Simulation summary

Crystal & Symmetry & System & Theory & Remark & Result & observed \\
\hline
La$_{4}$Sr$_{3}$O$_{9}$ & Cc & - & r2SCAN & - & bulk modulus B 99 GPa & - \\
TlKO & C2/m & - & optB86b-vdW & - & calculated energy band gap 1.19 eV & - \\
Na$_{2}$KSb & Fm$\bar{3}$m & - & r²SCAN+rVV10 & - & volume 28.2 Å^3/atom & - \\
InAuZnSe$_{3}$ & Cm & - & r²SCAN+rVV10 & - & magnetic moment per atom 0.00 Bohr magnetons per atom & - \\
ZnBe$_{3}$Ti$_{2}$ & P6$_{3}$/mmc & (11$\bar{2}$2)-oriented surface & r2SCAN & - & γ$_{surf}$ 2.30 J/m2 & - \\
Cd$_{2}$MgTe$_{3}$ & Cc & Ag at an interstitial site & a hydrogen-like model (on r²SCAN+rVV10's band mass) & a hydrogen-like estimate & donor ionization energy ΔE$_{D}$ from the conduction band edge 0.02 eV; deepest defect energy level (above the VBM or below the CBM, whichever is closer) 0.02 eV & - \\
W$_{17}$TiSe$_{36}$ & P$\bar{6}$m2 & - & HSE06+D3 & - & calculated energy band gap 0.00 eV & - \\
Ir$_{2}$AlO$_{6}$ & P4$_{2}$/mnm & (110)-oriented surface & PET-MAD, on structures that it relaxed and DFT didn't & on (110), O next to Ir, H to O & dissociative adsorption energy of H$_{2}$O with fragments on neighboring sites, relaxed and evaluated with a machine-learned potential -2.29 eV & - \\
perovskite NiLuO$_{3}$ & Pnma & (111)-oriented surface & r2SCAN & - & energy of adsorption of H$_{2}$O (r²SCAN meta-GGA) -1.40 eV; energy of adsorption of NH$_{3}$ (r²SCAN meta-GGA) -1.42 eV; adsorption energy of H$_{2}$O relative to that of NH$_{3}$ at the r²SCAN level 0.020 eV & - \\
Co$_{5}$Mg$_{2}$B$_{4}$ & Fmmm & - & r2SCAN & - & density ρ 5.74 g/cc; ΔE vs. competing phases 33 meV atom⁻¹; cohesive energy of the solid 4.90 eV per atom; DOS at E$_{F}$ 0.23 per eV per atom & - \\
PtGaGe & F-43m & (111) surface & RPBE & - & RPBE molecular adsorption energy of O$_{2}$ -0.57 eV & - \\
In$_{2}$KSb$_{2}$ & P6$_{3}$/mmc & - & r²SCAN+rVV10 & with most of the surface rearranged & surface energy weighted by Wulff facet area fractions 0.38 J/m2; fractional area of the dominant set of symmetry-equivalent faces on the Wulff polyhedron 51 %; Wulff shape flatness 1; elongation of the equilibrium crystal shape 1.29; particle sphericity from the Wulff construction 0.96; formation energy at a particle size of 5 nm -0.213 eV per atom & - \\
Ti$_{5}$Mg$_{4}$PbO$_{16}$ & Cm & (10$\bar{1}$)-oriented surface & r2SCAN & - & γ$_{surf}$ 1.04 J/m2 & - \\
ordered Ga$_{0.75}$Al$_{0.25}$N & Pm & Os at the Ga position & the study of a defect in HSE06 (with r²SCAN's lattice and size correction) & - & donor level below the CBM (HSE06) 0.80 eV; defect acceptor ionization energy E$_{A}$ − E$_{V}$ calculated with HSE06 3.31 eV; depth of the deepest CTL from the closest band edge (HSE06 hybrid functional) 1.03 eV & - \\
Hf$_{3}$ThN$_{5}$ & Cmcm & - & r2SCAN & - & shear modulus of elasticity 144 GPa; elastic modulus (E) 360 GPa & - \\
PtMgLa$_{2}$O$_{6}$ & P2$_{1}$/c & - & r2SCAN & - & calculated energy band gap 2.60 eV & - \\
Ti$_{5}$Mg$_{4}$AgO$_{16}$ & P1 & (111)-oriented surface & r2SCAN & - & γ$_{surf}$ 1.07 J/m2 & - \\
Tb2CrSbO7 & Imma & - & r²SCAN+U & 4f moments left out; the magnetic order is undecided & max. atomic moment 2.48 μB; saturation magnetization 0.26 T; min(E$_{non}$-FM) − E$_{FM}$ 0.0 meV per magnetic atom & - \\
tetragonal Cu1 Er2 Sb4 & #115 & (001) facet & RPA, on RPBE's structures & - & RPA adsorption energy of CO -0.38 eV & - \\
Ca2SnO4 & Pbam & start: r²SCAN & G0W0 from r²SCAN & - & smallest direct energy gap from single-shot GW with r²SCAN orbitals and eigenvalues 5.21 eV; smallest vertical gap minus band gap by single-shot GW on r2SCAN orbitals 0.03 eV & band gap 5.05 eV \\
SrLa2Al2O7 & Cmcm & - & r2SCAN & - & magnetic moment per atom 0.00 Bohr magnetons per atom & - \\
LiSnP & P63mc & - & r²SCAN+rVV10 & - & volume 23.7 Å^3/atom & - \\
orthorhombic MgSiN$_{2}$ & Pna2$_{1}$ & Ni at an interstitial site & r2SCAN & - & single-atom nickel binding energy in the host -4.80 eV; effective volume of one added nickel atom 13.3 Å3; change in total magnetization of the cell upon insertion of one Ni atom 0.00 μB & - \\
PtIr$_{5}$ & P4/mmm & (103)-oriented surface & r2SCAN & - & γ$_{surf}$ 2.35 J/m2 & - \\
ordered Mg$_{0.5}$Hg$_{0.5}$Se & Pmn2$_{1}$ & - & the study of doping limits (r²SCAN+rVV10, against HSE06's band edges) & - & E$_{C}$ − E$_{F}$ at the n-type doping limit -0.33 eV & - \\
Sc$_{5}$CN$_{4}$ & I4/m & - & r2SCAN & - & surface energy of the most stable facet and termination 0.89 J/m2; work function Φ for the most stable facet and termination 3.63 eV & - \\
C$_{3}$AsN$_{3}$F$_{8}$ & C2/c & - & DD-r²SCANH with spin-orbit coupling & - & DD-r2SCANH minimum direct gap minus fundamental gap 0.00 eV & - \\
Ti$_{3}$Se$_{4}$ & P6$_{3}$/m & - & r2SCAN & - & max. atomic moment 0.60 μB; saturation magnetization 0.00 T; magnitude of the spin polarization at the Fermi level 9 %; min(E$_{non}$-FM) − E$_{FM}$ -4 meV per magnetic atom & - \\
Ce$_{3}$GeO$_{8}$ & I$\bar{4}$2m & - & r2SCAN & - & formation energy per atom -3.19 eV per atom & - \\
Sn3GeO8 & Immm & interstitial In & r²SCAN, against HSE06's band edges & - & deepest defect energy level (above the VBM or below the CBM, whichever is closer) 0.39 eV & - \\
Mo$_{2}$Ta$_{5}$ & I4/mmm & - & r2SCAN & - & magnetic moment per atom 0.00 Bohr magnetons per atom & - \\
Pt2Sn & Pnma & - & r2SCAN & - & shear modulus of elasticity 39 GPa; elastic modulus (E) 109 GPa & - \\